Task: estimate the r²SCAN result for Cr$_2$In$_2$MnS$_6$ (C2/m) (remark: metallic, and in good metals electrons carry most of the heat).
Answer: bulk over shear modulus 1.80, longitudinal sound speed 5.17 km/s, transverse sound speed 2.92 km/s, mean sound speed 3.25 km/s, Debye temperature 360 K and minimum lattice thermal conductivity 0.85 W/(m K)

Task: estimate the r2SCAN+rVV10 result for C$_{12}$H$_{10}$I$_3$N$_2$Sb (P$\bar{1}$).
Answer: electrons per atom (filled shells, N 2p) 3.5, band centre from the valence band top (filled shells, N 2p) -5.33 eV, electrons per atom (filled shells, H 1s) 0.7, band centre from the valence band top (filled shells, H 1s) -6.52 eV, electrons per atom (filled shells, C 2p) 2.7 and band centre from the valence band top (filled shells, C 2p) -5.55 eV